DFT results

## cubic BaF2 [Fm-3m], at 2.5 GPa
GGA-PBEsol results
effective mass of electrons: 0.48 m0

## AgAlTe2 [I-42d]
r²SCAN+rVV10 results
effective mass of electrons: 0.13 m0

## calcite-type scandium orthoborate, at 1.5 GPa
r²SCAN results
effective mass of electrons: 1.46 m0

## cubic K3OI [Pm-3m], at 6 GPa
PBEsol+D3(BJ) results
effective mass of electrons: 0.49 m0

## chalcopyrite-type LiPN2, at 5 GPa
PBEsol+D3 results
effective mass of electrons: 0.43 m0

## tetragonal InAlP2 [P-4m2]
DFT-LDA results
effective mass of electrons: 0.31 m0

## tetragonal GaAl2N3 [I-4m2]
GLLB-SC results
effective mass of electrons: 0.28 m0

## antifluorite dilithium sulfide [Fm-3m]
DFT-LDA results
effective mass of electrons: 0.35 m0